Computed values

[G0W0@r2SCAN, before the exciton] wurtzite MgSe (P6₃mc, No. 186): calculated G0W0 band gap without excitonic effects = 4.63 eV